WMo4C5 in P-6m2 was studied in DFT (PBEsol), where its electronic density of states near the Fermi level (within about 0.2 eV) equals 0.204 states/eV per atom, its polycrystalline shear modulus in the Voigt-Reuss-Hill approximation equals 261.0 GPa, its E_VRH equals 637.1 GPa, its stiffness matrix element C11 equals 663.2 GPa, its stiffness matrix element C12 equals 233.7 GPa and its stiffness matrix element C13 equals 184.1 GPa.

Within DFT (PBEsol), LiCo2IO6 in R3 is found to have a formation energy of -0.97 eV/atom.

CdY2PbO6 in R3 was studied in SevenNet-l3i5 (machine-learned potential) (remark: without LO-TO splitting), where its highest-frequency Γ mode without LO–TO splitting equals 547 cm⁻¹.

CsCl-type RuSi in Pm-3m was studied in HSE06 hybrid DFT, where its atomic volume equals 12.2 Å3/atom.

Within r2SCAN meta-GGA, NbIrCo in P63/mmc (at 8 GPa) (remark: without LO-TO splitting) is found to have a highest-frequency Γ mode without LO–TO splitting of 263 cm⁻¹.

Within DFT-LDA, Na2SnZrTe4 in P2/m is found to have a lowest optical phonon frequency at Γ (imaginary shown as negative) of 33.67 cm⁻¹.

Rb2Ca2AsSb in P4mm was studied in M06, where its calculated direct gap Eg,dir equals 2.663 eV.

TiTaW2 in F-43m was studied in DFT (PBEsol), where its ΘD (elastic) equals 303.6 K.

Mo2WRh5 in Amm2 was studied in MACE-MPA-0 (machine-learned potential), where its bulk modulus B equals 291 GPa.

In2CrN3 in C2/m was studied in optPBE-vdW, where its atomic volume equals 11.9 Å3/atom.

Within r2SCAN+rVV10, MnZnSe2 in P-4m2 is found to have a magnetic moment per atom of 0.00 μ_B/atom.

Within DD-PBE0, Sr2ZnO2ClBr in I4mm is found to have a calculated direct gap Eg,dir of 5.897 eV.